1. Ta3Rh [Cmcm]: HSE06 calculated band gap 0.00 eV [experiment: Ta3Rh (A15, Pm-3n): band gap 0 eV (a metal, no gap)]